Computed values

LDA predicts that the (001) surface of GaAl4N5 (Immm) (7.2 Å film) (remark: doubtful: it includes the strain energy of another functional's geometry) has an E_surf of 3.55 J/m^2.
N12 predicts that HgZn3S3Se (P3m1) has a calculated largest eigenvalue gap in the neighborhood of the Fermi level of 0.672 eV and a calculated energy gap between occupied and unoccupied states of 0.672 eV.
r²SCAN predicts that Mg6ZnGa2 (P-62m, #189) has an a-axis lattice constant of 7.823 angstrom, a length of lattice vector c of 3.301 angstrom, a calculated density of 3.328 g cm⁻³, a mean distance to the closest neighbouring atom of 2.832 angstrom and an average distance from Ga to its 11 nearest neighbors of 2.987 angstrom.
r²SCAN predicts that the Sc5Rh6Ga (001) surface (Immm, #71) (d_slab = 6.7 Å) has a WF of 4.20 eV.
HSE gives a substitutional O impurity at the N site (ON) (next to 6 Mo) in TiMo3N4 (P6_3/mmc, #194) (sublattice concentration 1/16) a DOS near EF (about ±0.4 eV) of 0.392 states/eV per atom.
HSE gives a substitutional Ni impurity at the Pt site (NiPt) in YPt2Cu (P4/mmm, #123) (sublattice concentration 1/16) a substitutional energy of 1.49 eV.
GGA-PBEsol predicts that a neutral N interstitial in Ta4W3Ru (Pmmm) (32-atom cell, from the pure elements) has a formation energy E_f of -0.67 eV.
MS-B86bl predicts that PtPS (P2_13, #198) has a DOS near EF (about ±0.4 eV) of 0.486 states/eV per atom.
N12-SX gives MgCd4S5 (I-4m2, #119) a calculated VBM–CBM gap of 2.57 eV.
SCAN predicts that HgPbO3 (R-3, #148) has a calculated VBM–CBM gap of 0.00 eV.
GGA-PBEsol gives K2P3 (Fmmm, #69) (remark: doubtful) a calculated largest eigenvalue gap in the neighborhood of the Fermi level of 0.724 eV.
HSE predicts that the Ga2SSe2 (010) surface (Cm, #8) (d_slab = 5.6 Å) has a VBM depth below vacuum of 6.59 eV.